- Ta3N5 (Cmcm), La on Ta's site, on the 8f site with 6 N neighbours at a mean 2.09 Å: r²SCAN with HSE06 band edges (remark: less sure for a partly filled d or f shell) (+4/0) thermodynamic transition level above the valence band edge 0.68 eV, (+4/0) thermodynamic transition level below the conduction band edge 1.59 eV, (0/-2) thermodynamic transition level above the valence band edge 1.33 eV, (0/-2) thermodynamic transition level below the conduction band edge 0.94 eV
- zinc-blende aluminum monophosphide (F-43m), Al-site Ru: r²SCAN with HSE06 band edges (remark: less sure for a partly filled d or f shell) (+1/0) thermodynamic transition level above the valence band edge 1.26 eV, (+1/0) thermodynamic transition level below the conduction band edge 1.02 eV, (0/-1) thermodynamic transition level above the valence band edge 1.93 eV, (0/-1) thermodynamic transition level below the conduction band edge 0.35 eV
- alpha-quartz silicon(IV) oxide, Au in an interstitial position: G0W0@r²SCAN + r²SCAN relaxation energies (remark: a lower state may be missing; spin-orbit coupling matters here, and is left out; less sure for a partly filled d or f shell; an unsure finite-size correction; the carriers may be the host's own; a charge may not be stable; the host's gap may be too narrow; not converged with the cell's size; not checked against measurements) (+2/+1) thermodynamic transition level above the valence band edge 1.36 eV
- beta-gallium sesquioxide, Ga-site Tc, 6-fold O-coordinated Ga site, mean distance 2.00 Å, total magnetic moment 3 μB for q = +1 and 2 μB for q = 0: r2SCAN (remark: this method missed its lab check) (+1/0) thermodynamic transition level above the valence band edge 2.88 eV, (+1/0) thermodynamic transition level below the conduction band edge 0.14 eV
- α-Si3N4 (P31c), Bi on Si's site, on the 6c site with 4 N neighbours at a mean 1.74 Å: r²SCAN with HSE06 band edges (remark: spin-orbit coupling matters here, and is left out; a charge may not be stable; an unsure finite-size correction; the carriers may be the host's own; the host's gap may be too narrow; this method missed its lab check) (-3/-4) thermodynamic transition level above the valence band edge 6.01 eV, (-3/-4) thermodynamic transition level below the conduction band edge 0.12 eV, (-4/-5) thermodynamic transition level above the valence band edge 6.03 eV, (-4/-5) thermodynamic transition level below the conduction band edge 0.10 eV
- calcium difluoride (Fm-3m), F-site Si: r²SCAN with HSE06 band edges (remark: an unsure finite-size correction; the host's gap may be too narrow) (+5/+3) thermodynamic transition level above the valence band edge 4.22 eV, (+5/+3) thermodynamic transition level below the conduction band edge 5.22 eV, (+3/+2) thermodynamic transition level above the valence band edge 5.13 eV, (+3/+2) thermodynamic transition level below the conduction band edge 4.31 eV
- silicon carbodiimide nitride (Aea2), Cl in an interstitial position: r²SCAN with HSE06 band edges (remark: a lower state may be missing; the host's gap may be too narrow) (+1/0) thermodynamic transition level above the valence band edge 1.01 eV, (+1/0) thermodynamic transition level below the conduction band edge 4.76 eV, (0/-1) thermodynamic transition level above the valence band edge 1.88 eV, (0/-1) thermodynamic transition level below the conduction band edge 3.89 eV
- ZnInGaO4 (R3m), Bi on In's site: G0W0@r²SCAN + r²SCAN relaxation energies (remark: spin-orbit coupling matters here, and is left out; a charge may not be stable; the host's gap may be too narrow; not converged with the cell's size; not checked against measurements) (+2/+1) thermodynamic transition level above the valence band edge 1.74 eV, (+1/0) thermodynamic transition level above the valence band edge 1.86 eV
- ordered Hf<sub>0.5</sub>Zr<sub>0.5</sub>O<sub>2</sub> (P-1), Hf-site Ge, ordered phase of the alloy: r²SCAN with HSE06 band edges + a polaron self-interaction correction (remark: a charge may not be stable; the host's gap may be too narrow; the carriers probably lie mostly on the host's atoms) (+1/0) thermodynamic transition level above the valence band edge 0.83 eV, (+1/0) thermodynamic transition level below the conduction band edge 4.55 eV
- cubic scandium sesquioxide (Ia-3), Cl in an interstitial position: G0W0@r²SCAN + r²SCAN relaxation energies (remark: a lower state may be missing; the host's gap may be too narrow; not converged with the cell's size; not checked against measurements) (+1/-1) thermodynamic transition level above the valence band edge 1.94 eV
- diamond-cubic Ge (Fd-3m), Br on Ge's site: DD-RSH-CAM (remark: an unsure finite-size correction; not converged with the cell's size; spin-orbit coupling matters here, and is left out; a charge may not be stable; this method missed its lab check) (0/-1) thermodynamic transition level above the valence band edge 0.51 eV, (0/-1) thermodynamic transition level below the conduction band edge 0.20 eV
- monoclinic zirconium(IV) oxide (P2<sub>1</sub>/c), Zr-site Re, total magnetization (μB): 3 for q = 0, 2 for q = -1: DD-r²SCAN (0/-1) thermodynamic transition level above the valence band edge 5.08 eV, (0/-1) thermodynamic transition level below the conduction band edge 0.93 eV
- cubic yttrium sesquioxide (Ia-3), Y-site Mg, substitutional on Wyckoff letter d (multiplicity 24), surrounded by 6 oxygen atoms averaging 2.28 Å away: r²SCAN with HSE06 band edges + a polaron self-interaction correction (remark: a charge may not be stable; the host's gap may be too narrow; the carriers probably lie mostly on the host's atoms; this method missed its lab check) (0/-1) thermodynamic transition level above the valence band edge 1.34 eV, (0/-1) thermodynamic transition level below the conduction band edge 4.32 eV
- (O<sub>2</sub>)_S defect in isolated 1L 1T-ZrS<sub>2</sub>: dielectric-dependent range-separated hybrid r²SCAN (remark: the same atoms are lower as another defect; no stable state was found at the charge between them; such values missed their lab check) (0/-2) thermodynamic transition level above the valence band edge 2.55 eV, (0/-2) thermodynamic transition level below the conduction band edge 0.31 eV, ε(0/-2) − E<sub>vac</sub> -4.96 eV
- B-ditantalum pentoxide, Ti in an interstitial position: r²SCAN with HSE06 band edges (remark: a lower state may be missing; less sure for a partly filled d or f shell; the host's gap is unsure) (+4/+3) thermodynamic transition level above the valence band edge 3.43 eV, (+4/+3) thermodynamic transition level below the conduction band edge 1.31 eV
- C_Se in free-standing monolayer 2H-WSe<sub>2</sub> under 2% biaxial compressive strain: HSE06 (remark: such values missed their lab check) (0/-1) thermodynamic transition level above the valence band edge 1.19 eV, (0/-1) thermodynamic transition level below the conduction band edge 0.96 eV, ε(0/-1) − E<sub>vac</sub> -4.21 eV, (-1/-2) thermodynamic transition level above the valence band edge 2.42 eV, (-1/-2) thermodynamic transition level below the conduction band edge -0.27 eV, ε(-1/-2) − E<sub>vac</sub> -2.99 eV
- hexagonal La2O3 (P-3m1), interstitial H next to interstitial H, in its lowest form at each charge: r2SCAN (remark: the pair may not be bound; not checked against measurements) (0/-2) thermodynamic transition level above the valence band edge 2.94 eV, pressure coefficient of the energy separation from the VBM up to the (0/-2) level 12 meV/GPa, pressure coefficient of the (0/-2) transition level relative to the conduction band, as depth below the CBM -10 meV/GPa
- 4H-carborundum (P6<sub>3</sub>mc), Si-site Fe, lattice site of multiplicity 2 and Wyckoff letter b, bonded to 4 C, bond lengths averaging 1.89 Å: HSE06 (remark: less sure for a partly filled d or f shell; the host's gap may be too narrow; this method missed its lab check) (+1/0) thermodynamic transition level above the valence band edge 0.47 eV, (+1/0) thermodynamic transition level below the conduction band edge 2.67 eV, (0/-1) thermodynamic transition level above the valence band edge 0.94 eV, (0/-1) thermodynamic transition level below the conduction band edge 2.19 eV
- Ge substitutional at the Mo site of freestanding single-layer 2H-MoSe<sub>2</sub>: r²SCAN+rVV10 (remark: such values missed their lab check) (-1/-2) thermodynamic transition level above the valence band edge 1.66 eV, (-1/-2) thermodynamic transition level below the conduction band edge -0.09 eV, ε(-1/-2) − E<sub>vac</sub> -3.92 eV
- bixbyite diindium trioxide, In-site Cd, most favourable atomic arrangement for each defect charge: HSE06 (remark: not checked against measurements) (0/-1) thermodynamic transition level above the valence band edge 0.89 eV, pressure coefficient of the energy separation from the VBM up to the (0/-1) level 10 meV/GPa, pressure coefficient of the (0/-1) transition level relative to the conduction band, as depth below the CBM 27 meV/GPa
- zinc-blende GaAs (F-43m), Ca on Ga's site: HSE06 (remark: a lower state may be missing; spin-orbit coupling matters here, and is left out; may be too deep; not checked against measurements) (0/-1) thermodynamic transition level above the valence band edge 0.25 eV, (0/-1) thermodynamic transition level below the conduction band edge 1.11 eV
- Hf substituting for W adjacent to V_S in free-standing monolayer 2H-WS<sub>2</sub>: dielectric-dependent range-separated hybrid r²SCAN (remark: such values missed their lab check) (0/-1) thermodynamic transition level above the valence band edge 1.14 eV, (0/-1) thermodynamic transition level below the conduction band edge 1.78 eV, ε(0/-1) − E<sub>vac</sub> -5.29 eV, (-1/-2) thermodynamic transition level above the valence band edge 2.14 eV, (-1/-2) thermodynamic transition level below the conduction band edge 0.79 eV, ε(-1/-2) − E<sub>vac</sub> -4.29 eV
- corundum (aluminum(III) oxide), Al-site Ag: HSE06 (remark: less sure for a partly filled d or f shell; the host's gap may be too narrow) (+2/+1) thermodynamic transition level above the valence band edge 0.80 eV, (+2/+1) thermodynamic transition level below the conduction band edge 7.31 eV, (+1/0) thermodynamic transition level above the valence band edge 1.38 eV, (+1/0) thermodynamic transition level below the conduction band edge 6.73 eV, (0/-1) thermodynamic transition level above the valence band edge 2.90 eV, (0/-1) thermodynamic transition level below the conduction band edge 5.21 eV
- P on In's site in free-standing monolayer InSe: dielectric-dependent range-separated hybrid r²SCAN (remark: such values missed their lab check) (0/-1) thermodynamic transition level above the valence band edge 2.87 eV, (0/-1) thermodynamic transition level below the conduction band edge 0.31 eV, ε(0/-1) − E<sub>vac</sub> -4.08 eV
- an adatom of Ti on free-standing monolayer SnS (puckered): HSE06 (remark: the same atoms are lower as another defect; one charge is never the lowest in HSE06 (negative U); such values missed their lab check) (+1/0) thermodynamic transition level above the valence band edge 1.26 eV, (+1/0) thermodynamic transition level below the conduction band edge 0.97 eV, ε(+1/0) − E<sub>vac</sub> -3.95 eV, (0/-1) thermodynamic transition level above the valence band edge 1.26 eV, (0/-1) thermodynamic transition level below the conduction band edge 0.97 eV, ε(0/-1) − E<sub>vac</sub> -3.95 eV
- hexagonal gallium mononitride, Ga-site Li adjacent to F in an interstitial position, most favourable atomic arrangement for each defect charge: HSE06 (remark: the pair may not be bound; not checked against measurements) (-2/-3) thermodynamic transition level above the valence band edge 2.38 eV, pressure coefficient of the energy separation from the VBM up to the (-2/-3) level 9 meV/GPa, pressure coefficient of the (-2/-3) transition level relative to the conduction band, as depth below the CBM 29 meV/GPa
- c-boron nitride, N-site Si: r²SCAN with HSE06 band edges + a polaron self-interaction correction (remark: may be too deep; the host's gap may be too narrow; this method missed its lab check) (0/-1) thermodynamic transition level above the valence band edge 3.08 eV, (0/-1) thermodynamic transition level below the conduction band edge 2.71 eV
- zinc-blende Si<sub>0.5</sub>Ge<sub>0.5</sub> (F-43m), Si-site Ga adjacent to a Si vacancy defect, chemically ordered alloy, total spin moment of 0 μ_B in the -1 charge state and 1 μ_B in the -2 charge state: HSE06 (remark: the same atoms are lower as another defect; the spin is unsure; the pair isn't bound at some charges) (-1/-2) thermodynamic transition level above the valence band edge 0.69 eV, (-1/-2) thermodynamic transition level below the conduction band edge 0.41 eV
- carbon substituting for sulfur in a free-standing 2H Janus MoSSe single layer: r²SCAN+rVV10 (remark: such values missed their lab check) (+1/0) thermodynamic transition level above the valence band edge -0.27 eV, (+1/0) thermodynamic transition level below the conduction band edge 1.94 eV, ε(+1/0) − E<sub>vac</sub> -6.15 eV, (0/-1) thermodynamic transition level above the valence band edge 1.28 eV, (0/-1) thermodynamic transition level below the conduction band edge 0.39 eV, ε(0/-1) − E<sub>vac</sub> -4.60 eV
- Bi-for-Ga substitution in a freestanding monolayer of GaS: HSE06 (remark: such values missed their lab check) (+2/+1) thermodynamic transition level above the valence band edge 0.24 eV, (+2/+1) thermodynamic transition level below the conduction band edge 3.00 eV, ε(+2/+1) − E<sub>vac</sub> -6.54 eV, (+1/0) thermodynamic transition level above the valence band edge 0.67 eV, (+1/0) thermodynamic transition level below the conduction band edge 2.56 eV, ε(+1/0) − E<sub>vac</sub> -6.10 eV
- CuAu-I Ga<sub>0.5</sub>Al<sub>0.5</sub>As, Ga-site Pt, ordered phase of the alloy: r²SCAN with HSE06 band edges (remark: spin-orbit coupling matters here, and is left out; less sure for a partly filled d or f shell; a charge may not be stable) (+2/+1) thermodynamic transition level above the valence band edge 0.05 eV, (+2/+1) thermodynamic transition level below the conduction band edge 1.80 eV
- zinc-blende cadmium monosulfide (F-43m), S-site Sb: HSE06 (remark: not checked against measurements) (+3/+1) thermodynamic transition level above the valence band edge 0.46 eV, (+3/+1) thermodynamic transition level below the conduction band edge 1.64 eV, (+1/0) thermodynamic transition level above the valence band edge 0.82 eV, (+1/0) thermodynamic transition level below the conduction band edge 1.29 eV, (0/-1) thermodynamic transition level above the valence band edge 1.28 eV, (0/-1) thermodynamic transition level below the conduction band edge 0.83 eV